Simulation summary

With PET-MAD, on a structure that it relaxed and DFT didn't, we obtain for the (001) surface of LaCo2Ge2 in I4/mmm an adsorption energy of O by a learned potential, which relaxed the structure of -0.63 eV, an adsorption energy of OH by a learned potential, which relaxed the structure of -1.16 eV and an adsorption energy of O less that of OH by a learned potential, which relaxed the structure of 0.54 eV.
With learned potential, on a structure that it relaxed and DFT didn't, we obtain for the (010) surface of Pd4Se in Cmcm an adsorption energy of O by a learned potential, which relaxed the structure of 2.55 eV, an adsorption energy of OOH by a learned potential, which relaxed the structure of 5.15 eV and an adsorption energy of O less that of OOH by a learned potential, which relaxed the structure of -2.59 eV.
With PET-MAD, on a structure that it relaxed and DFT didn't, we obtain for a L12 Pt3Zr(111) slab in Pm-3m an adsorption energy of O by a learned potential, which relaxed the structure of -0.05 eV, an adsorption energy of CO by a learned potential, which relaxed the structure of -1.51 eV and an adsorption energy of O less that of CO by a learned potential, which relaxed the structure of 1.46 eV.
With PET-MAD, on a structure that it relaxed and DFT didn't, we obtain for the (0001) surface of Pt2Ag4Au3 in P-3m1 an adsorption energy of O by a learned potential, which relaxed the structure of 2.08 eV, an adsorption energy of OOH by a learned potential, which relaxed the structure of 3.75 eV and an adsorption energy of O less that of OOH by a learned potential, which relaxed the structure of -1.66 eV.
Calculations on a Rh2BiTe2(0001) slab in P63/mmc with PET-MAD, on a structure that it relaxed and DFT didn't yield an adsorption energy of O by a learned potential, which relaxed the structure of 2.12 eV, an adsorption energy of OH by a learned potential, which relaxed the structure of 0.95 eV and an adsorption energy of O less that of OH by a learned potential, which relaxed the structure of 1.18 eV.